DFT results

With r2SCAN, we obtain for GdHg2 (P6/mmm) a compression modulus of 69 GPa.

Calculations on Ti2InN (P6_3/mmc, no. 194) with r2SCAN yield a compression modulus of 150 GPa.

With r2SCAN+rVV10, we obtain for ilmenite NaNbO3 a compression modulus of 92 GPa. In experiments on NaNbO3 (Pbcm), the bulk modulus is 157.5 GPa (298 K).

Calculations on LaBO3 (Pnma) with r2SCAN yield a compression modulus of 113 GPa.

Calculations on nitratine (NaNO3) (R-3c, no. 167) with PBE yield a compression modulus of 25 GPa. Experiment gives it a bulk modulus of 26.2 GPa.

With r2SCAN, we obtain for SrYAu2Si2 (P-6m2, no. 187) a compression modulus of 81 GPa.

Calculations on Gd3Ta2N6 (I4/mmm, no. 139) with r2SCAN yield a compression modulus of 187 GPa.

Calculations on YbMgSi (Pnma, no. 62) with r2SCAN yield a compression modulus of 58 GPa.

With r2SCAN, we obtain for Y2Be2O5 (Cc, no. 9) a compression modulus of 169 GPa.

Calculations on NbNiAs (Pnma, no. 62) with PBE yield a compression modulus of 189 GPa.

Calculations on Mn5H2F8 (I4_1md, no. 109) with r2SCAN+U yield a compression modulus of 84 GPa.

Calculations on Na4WO5 (I4/m, no. 87) (spin-paired calculation) with r2SCAN yield a compression modulus of 57 GPa.

Calculations on Li2Be3GeN4 (P-3m1, no. 164) with r2SCAN yield a compression modulus of 128 GPa.

With r2SCAN, we obtain for LaYSi4 (I-4m2) a compression modulus of 85 GPa.

With r2SCAN+rVV10, we obtain for YTh2H6 (I4/mmm, no. 139) a compression modulus of 94 GPa.

Calculations on LuNi2Al3 (P6/mmm) with r2SCAN yield a compression modulus of 128 GPa.